potassium silver telluride KAgTe in P4/nmm | hybrid DFT (HSE06) | theoretical energy band gap: 1.7 eV
lithium aluminum tungsten oxide Li3AlW2O9 in P3c1 | hybrid DFT (HSE06) | theoretical energy band gap: 4.4 eV
Hf-V-Os compound Hf2V3Os in R-3m | DFT (r2SCAN) | formation energy from the elements: -0.4 eV per atom
O6 Sb2 Te1 in P21 | hybrid DFT (HSE06) | theoretical minimum vertical gap between the valence and conduction bands: 3.61 eV
Al2 In2 O7 Sb2 in P-3m1 | hybrid DFT (HSE06) | magnetic moment: 0.0 μB/atom
2H-LiNbSe2 | hybrid DFT (HSE06) | theoretical minimum vertical gap between the valence and conduction bands: 1.66 eV
KAlSi in P4/nmm | DFT (r2SCAN) | mass density: 2.09 g/cm³ | formation energy with respect to competing phases: -60 meV per atom | cohesive energy Ec: 3.19 eV per atom | total density of states (TDOS) at EF: 0.15 per eV per atom
C15 YPt2 | DFT (PBEsol) | resistivity ρ at 300 K: 54 micro-ohm cm
YSn2 in Cmcm | r²SCAN with the coupling to phonons | r2SCAN Sommerfeld coefficient: 3.94 mJ/(mol K²)
As2 Cs2 Ga2 O7 in Imm2 | r²SCAN+rVV10 | magnetic moment: 0.0 μB/atom
barium beryllium aluminum iodide BaBeAlI7 in P1 | r²SCAN+rVV10 | formation energy with respect to competing phases: 45 meV per atom
BaCaPt in Pnma | r²SCAN, for the best-conducting or the mean polarisation | lowest plasmon resonance energy (max-conductivity or avg. polarization): 2.59 eV
Ge1 S2 in Pmc21 | r²SCAN+rVV10 with independent particles and HSE06's gap, where absorption reaches 1 per μm (remark: 0.32 eV above the gap) | optical absorption edge taken at α = 1 μm⁻¹: 2.79 eV
RbSn2(PO4)3 in R-3 | r²SCAN, Reuss's bound at 300 K | r2SCAN Reuss-averaged bulk modulus at 300 K: 59.8 GPa
Ta2N3 in P-4m2 | DFT (r2SCAN) | lowest plasma energy ħω_p over all polarisations: 2.09 eV | solar absorptance of a flat surface: 60 % | luminous transmittance T_lum at a film thickness of 20 nm: 30 %
H3 I1 Li1 N1 in Cmc21 | rev-vdW-DF2 | magnetic moment: 0.0 μB/atom